Calculated properties

r2SCAN+rVV10 predicts that Mg2Hf3Se8 (magnesium hafnium selenide) [P213] has a shear modulus of 22 GPa and a modulus of elasticity of 58 GPa.